DFT results

formula; symmetry; functional; L* (CIELAB colour); CIE 1976 a* coordinate; CIELAB b*; C* (CIELAB color)
orthorhombic Cu₃Ni; Cmmm; DFT (r2SCAN); 86; 0.00; 5; 5